Simulation summary

The (001) surface of Au4Ag [C2/m] (12.3 Å film) was studied in PBEsol, where its surface energy per unit area equals 1.2 J/m².
Within PBE+D3(BJ), CuSnO2 [P4mm] is found to have a formation energy per atom of -0.8 eV per atom.
AgCdIn (110) [Fmmm] (9.3 Å film) was studied in AM05, where its vacuum work function equals 4.0 eV.
Within SevenNet-l3i5 (machine-learned potential), ScAlIn2O6 [R3] is found to have a θD from elastic constants of 524.2 K.
Within PBEsol, Ba3Ti2NbO9 [P-3m1] (remark: doubtful: it includes the strain energy of another functional's geometry) is found to have a formation energy per atom of -3.1 eV per atom.
Mg3Cu2Ag3 [C222] was studied in EAM (force field) (remark: doubtful: it relaxed to a cell whose proportions differ from the given one's by over 8%), where its vt (polycrystal) equals 1.919 km s⁻¹ and its θD from elastic constants equals 247.6 K.
The (001) surface of C49 TiSi2 [Cmcm] (10.6 Å film) was studied in PBE (remark: doubtful: it includes the strain energy of another functional's geometry), where its surface energy per unit area equals 1.5 J/m².
Within BLYP, the neutral sulfur vacancy (site 3 of 5) in Hf2Sn2S7Te [Cm] (24-atom cell) is found to have a calculated largest gap near EF of 0.281 eV and a calculated E_LUMO − E_HOMO of 0.281 eV.
Ga3Al2PSb3As [Cm] was studied in PBEsol, where its average volume per atom equals 26 Å³ per atom.
InGa2Sb3 [Cm] was studied in r2SCAN, where its cell length a equals 7.683 Å, its lattice parameter b equals 13.30 Å, its c equals 4.442 Å, its ρ_calc equals 5.556 g/cm^3, its mean NN distance equals 2.682 Å and its conventional unit-cell parameter β equals 125.3 deg.
Within HSE06@PBE, the neutral sulfur vacancy (3-fold site) in Cs4Au6S5 [P31m] (30-atom cell) is found to have a calculated largest gap near EF of 2.893 eV and a calculated E_LUMO − E_HOMO of 2.893 eV.
The neutral aluminum vacancy (next to 1 As and 3 Sb) in Al2AsSb [R3m] (28-atom cell, from the pure elements) was studied in PBE (remark: doubtful), where its defect formation enthalpy ΔHf equals 2.2 eV.
A neutral arsenic antisite on the nitrogen site in Al3N2As [Imm2] (30-atom cell) was studied in r2SCAN+SOC, where its density of states N(E) averaged over approximately EF ± 0.4 eV equals 0.113 states/eV per atom.
RuCoAl2 [Fm-3m] was studied in PET-OMat-S (machine-learned potential), where its formation energy per atom equals -0.6 eV per atom.
Within HSE06@PBE, Ga4AlSb5 [Imm2] is found to have a calculated band gap Eg of 0.9 eV. In experiments on Al0.2Ga0.8Sb (alloy, F-43m), the band gap is 0.94 eV (300 K, cast ingot, p-type 8.6e17 to 2.8e18 cm-3, optical).
Within LDA, NbAs2 [C2/m] (remark: doubtful: it includes the strain energy of another functional's geometry) is found to have a formation energy per atom of -0.6 eV per atom.